Calculated properties

| Formula | Symmetry | Method | Result |
|---|---|---|---|
| NaLiHgSiSe4 | I-4 | PET-OMAD-S+D3(BJ) (machine-learned potential) | highest zone-centre vibration of the computed cell 440.5 cm⁻¹ |
| NaLi2AgHfS4 | P-42m | DFT (PBEsol) | highest zone-centre vibration of the computed cell 431.1 cm⁻¹; energy of mixing from NaAg3HfS4 and NaLi3HfS4 in the P-43m structure -6.084 meV/atom |
| PtSe | P42/mmc | DFT (r2SCAN) | highest zone-centre vibration of the computed cell 286.1 cm⁻¹ |
| LiCuGa2S4 | I-4 | hybrid DFT (HSE06) | highest zone-centre vibration of the computed cell 393.6 cm⁻¹ |
| Cs2KRbTe2 | P-4m2 | DFT (PBEsol) | highest zone-centre vibration of the computed cell 92.35 cm⁻¹; energy of mixing from CsRbTe and CsKTe in the F-43m structure 0.441 meV/atom |
| Mg3MnO4 | Pm-3m | hybrid DFT (HSE06) | highest zone-centre vibration of the computed cell 623.8 cm⁻¹; largest spin moment on one atom 4.329 μB |
| K4Pd2SO5 | Cm | DFT (r2SCAN) | highest zone-centre vibration of the computed cell 526.5 cm⁻¹ |
| molybdenum trisulphide (MoS3) | Imma | PET-MAD-S 1.6 (machine-learned potential) | highest zone-centre vibration of the computed cell 467.1 cm⁻¹ |
| CsZnInBr2Cl4 | C2 | DFT (r2SCAN) | highest zone-centre vibration of the computed cell 271.1 cm⁻¹; energy of mixing from CsZnInCl6 and CsZnInBr6 in the P312 structure -1.929 meV/atom |
| lanthanum niobate (LaNbO4) | Cmc21 | DFT (PBEsol) | highest zone-centre vibration of the computed cell 791.5 cm⁻¹ |
| Sc2CCl2 | R-3m | r2SCAN+D3(BJ) | highest zone-centre vibration of the computed cell 609.0 cm⁻¹ |
| Cs2RbKCl3F | Pm | DFT (r2SCAN) | highest zone-centre vibration of the computed cell 172.6 cm⁻¹; energy of mixing from Cs2RbKF4 and Cs2RbKCl4 in the P2/m structure 41.31 meV/atom |
| Ca4Mg4Sn3Ge | I4mm | DFT (r2SCAN) | highest zone-centre vibration of the computed cell 280.1 cm⁻¹; energy of mixing from CaMgSn and CaMgGe in the P4/nmm structure 10.02 meV/atom |
| Au2Se2BrCl | P1 | HSE06+D3(BJ) | highest zone-centre vibration of the computed cell 339.5 cm⁻¹; energy of mixing from AuSeCl and AuSeBr in the P-1 structure 0.547 meV/atom |
| YRh2GaBC | Fmm2 | PET-MAD-S 1.6 (machine-learned potential) | highest zone-centre vibration of the computed cell 1097 cm⁻¹ |
| zinc(II) sulfide (ZnS) | P6222 | rVV10 | highest zone-centre vibration of the computed cell 313.4 cm⁻¹ |
| MgZn2O3 | Immm | DFT (r2SCAN) | highest zone-centre vibration of the computed cell 595.3 cm⁻¹ |
| Be4Te3O | P-43m | DFT (r2SCAN) | highest zone-centre vibration of the computed cell 566.4 cm⁻¹; energy of mixing from BeTe and BeO in the F-43m structure 432.8 meV/atom |
| HfAl2 | P6/mmm | PET-OMat-S (machine-learned potential) | highest zone-centre vibration of the computed cell 408.7 cm⁻¹ |
| K2Cu2SeS | C2/m | hybrid DFT (HSE06) | highest zone-centre vibration of the computed cell 283.9 cm⁻¹; energy of mixing from KCuSe and KCuS in the P63/mmc structure 2.428 meV/atom |
| Te2AsPI2 | Pm | r2SCAN+D3(BJ) | highest zone-centre vibration of the computed cell 279.8 cm⁻¹; energy of mixing from TeAsI and TePI in the P3m1 structure -0.384 meV/atom |
| CdHg2S3 | P1 | r2SCAN+D3(BJ) | highest zone-centre vibration of the computed cell 343.3 cm⁻¹ |
| iron germanide (FeGe) | Pm-3m | PET-OMat-S (machine-learned potential) | highest zone-centre vibration of the computed cell 275.9 cm⁻¹ |
| Hf2Ti3Ir | R-3m | MACE-MPA-0 (machine-learned potential) | highest zone-centre vibration of the computed cell 240.2 cm⁻¹ |